At the DFT-PBEsol level, SnGe3C2 in P3m1, #156 (P = 5 GPa) shows a volume of 16 Å³/atom.